Formula & Space group & experiment & Functional & Bulk modulus B$_0$ [GPa] \\
\hline
rock-salt columbium carbide & - & bulk modulus = 296 GPa & DFT-PBE & 302 \\
Y3Ga5O12 & Ia-3d & bulk modulus = 175 GPa (garnet, single crystal, from measured elastic constants, Brillouin scattering) & r2SCAN, Reuss's bound at 300 K & 168 \\